Q: What does PBEsol give for Pd7ZnAs2Te2 in I4/mmm?
A: The density of states within about 0.4 eV of the Fermi energy is 0.410 states/eV per atom.

Q: What does r2SCAN give for V(Rh)^0 in RuRhAl2 in #225 (32 atoms/cell)?
A: The density of states within about 0.4 eV of the Fermi energy is 0.352 states/eV per atom.

Task: estimate the HSE06 result for Ta(i)^0 in Ta2W2Mo3P7 in #156 (56 atoms/cell).
Answer: density of states within about 0.4 eV of the Fermi energy 0.309 states/eV per atom

Q: What does HSE06 give for Ta5W3 in #229?
A: The density of states within about 0.4 eV of the Fermi energy is 0.795 states/eV per atom and the frequency of the highest optical mode at Γ in the computed cell is 195.8 cm-1.

Q: What does HSE06 give for Al(As)^0 (next to 1 Al and 3 Ga) in Ga2Al2N3As in #1 (32 atoms/cell)?
A: The density of states within about 0.4 eV of the Fermi energy is 0.087 states/eV per atom.

Q: What does optPBE-vdW give for RuPd3Si4 in #6?
A: The density of states within about 0.4 eV of the Fermi energy is 0.301 states/eV per atom.

Task: estimate the HSE06 result for Ti3Mo2Si3 in #38.
Answer: density of states within about 0.4 eV of the Fermi energy 0.498 states/eV per atom

Q: What does GAM give for V(O)^0 (site 1 of 2) in Zr8C4O3 in #12 (30 atoms/cell)?
A: The density of states within about 0.4 eV of the Fermi energy is 0.339 states/eV per atom.

Task: estimate the LDA result for O(N) (site 1 of 5) in Ga3Al3N5Sb in #156 (with 20% oxygen).
Answer: density of states within about 0.4 eV of the Fermi energy 0.099 states/eV per atom

Task: estimate the mBEEF result for V(Pt)^0 (9-fold site) in Pt2GeSi2 in #2 (30 atoms/cell).
Answer: density of states within about 0.4 eV of the Fermi energy 0.334 states/eV per atom

Task: estimate the HSE06 result for V(Cu)^0 in CuInSn2 in #123 (32 atoms/cell).
Answer: density of states within about 0.4 eV of the Fermi energy 0.350 states/eV per atom

Task: estimate the PBEsol result for Ag2V2TiS6 in #12.
Answer: density of states within about 0.4 eV of the Fermi energy 0.546 states/eV per atom

Task: estimate the PBEsol result for Hf(Ta) (3-fold site) in Ta2NbN3 in #174 (1/12 substitution).
Answer: density of states within about 0.4 eV of the Fermi energy 0.097 states/eV per atom

Q: What does r2SCAN+SOC give for Cl(B) in PtB in #166 (1/14 substitution)?
A: The density of states within about 0.4 eV of the Fermi energy is 0.257 states/eV per atom.

Q: What does HSEsol give for Ag3Al5 in #99?
A: The density of states within about 0.4 eV of the Fermi energy is 0.259 states/eV per atom.

Task: estimate the TPSS result for Mg3Y3Pt2Al in #157.
Answer: density of states within about 0.4 eV of the Fermi energy 0.683 states/eV per atom

Task: estimate the HISS result for Pb(In) in La2InGe2 in #127 (1/6 substitution).
Answer: density of states within about 0.4 eV of the Fermi energy 0.358 states/eV per atom

Task: estimate the vdW-DF-C09 result for V(Ga)^0 (8-fold site) in Mg4LaGa3 in #123 (32 atoms/cell).
Answer: density of states within about 0.4 eV of the Fermi energy 0.378 states/eV per atom

Q: What does PBEsol give for Ni(Co) in Y2CoAg in #123 (1/8 substitution)?
A: The density of states within about 0.4 eV of the Fermi energy is 0.779 states/eV per atom, the degree of spin polarisation around E_F is -4.75 %, the total magnetic moment per cell is 3.294 Bohr magnetons and the maximum atom-resolved spin moment is 0.769 Bohr magnetons.

Q: What does rev-vdW-DF2 give for Al(Cr)^0 in CrAl7 in #225 (32 atoms/cell)?
A: The density of states within about 0.4 eV of the Fermi energy is 0.480 states/eV per atom, the degree of spin polarisation around E_F is -4.19 %, the total magnetic moment per cell is 9.017 Bohr magnetons and the maximum atom-resolved spin moment is 2.685 Bohr magnetons.

Q: What does PBEsol give for Cl(O) (site 6 of 8) in Hf2WTiO8 in #6 (1/16 substitution) (remark: doubtful)?
A: The density of states within about 0.4 eV of the Fermi energy is 0.261 states/eV per atom, the degree of spin polarisation around E_F is 55.86 % and the total magnetic moment per cell is 4.966 Bohr magnetons.

Task: estimate the r2SCAN+D3(BJ) result for WTiMo2Se8 in Cm.
Answer: density of states within about 0.4 eV of the Fermi energy 0.323 states/eV per atom

Q: What does vdW-DF3-opt1 give for Pd(i)^0 in LaYPd4Al2 in #187 (32 atoms/cell)?
A: The density of states within about 0.4 eV of the Fermi energy is 0.545 states/eV per atom.

Q: What does HSE06 give for Ti4CoIr3 in Cmmm?
A: The density of states within about 0.4 eV of the Fermi energy is 0.584 states/eV per atom, the degree of spin polarisation around E_F is 10.28 % and the maximum atom-resolved spin moment is 1.915 Bohr magnetons.

Q: What does r2SCAN give for As substituting for Mn in L12 MnPt3 in Pm-3m (1 in 8)?
A: The density of states within about 0.4 eV of the Fermi energy is 0.665 states/eV per atom, the degree of spin polarisation around E_F is 13.08 %, the total magnetic moment per cell is 33.98 Bohr magnetons and the maximum atom-resolved spin moment is 4.182 Bohr magnetons.

Task: estimate the PBEsol result for RuCoCu4Au3 in #44.
Answer: density of states within about 0.4 eV of the Fermi energy 0.755 states/eV per atom, degree of spin polarisation around E_F -37.99 % and maximum atom-resolved spin moment 1.800 Bohr magnetons

Q: What does LDA give for Sc(Hf) (site 2 of 3) in Hf3Ta2NbC6 in #156 (1/9 substitution)?
A: The density of states within about 0.4 eV of the Fermi energy is 0.260 states/eV per atom.

Q: What does PBEsol give for V(Ni)^0 in Y5Ni2As in #69 (32 atoms/cell)?
A: The density of states within about 0.4 eV of the Fermi energy is 0.945 states/eV per atom.

Q: What does r2SCAN+D3(BJ) give for V(Se)^0 (site 7 of 7) in Hf4Se7Te in #156 (36 atoms/cell)?
A: The density of states within about 0.4 eV of the Fermi energy is 0.304 states/eV per atom.

Q: What does r2SCAN give for S(C) in Ti3AlC2 MAX phase (1/16 substitution)?
A: The density of states within about 0.4 eV of the Fermi energy is 0.326 states/eV per atom.

Task: estimate the PBEsol result for Ni9Al3C in #123.
Answer: density of states within about 0.4 eV of the Fermi energy 0.608 states/eV per atom

Q: What does r2SCAN+rVV10 give for IrO2 in P42/mnm?
A: The density of states within about 0.4 eV of the Fermi energy is 0.457 states/eV per atom.